Computed values

MnAg$_2$GeTe$_4$ (space group I$\bar{4}$2m) by DFT (PBEsol) (remark: not the ground state) -> average DOS within approximately ±0.2 eV of the Fermi level 0.368 states/eV per atom, spin polarisation near the Fermi level 25.72 %, maximum local spin moment 3.950 μ_B
Cd$_2$HgS$_2$Se (space group P3m1) by DFT (PBEsol) -> elastic constant C$_{44}$ 13.72 GPa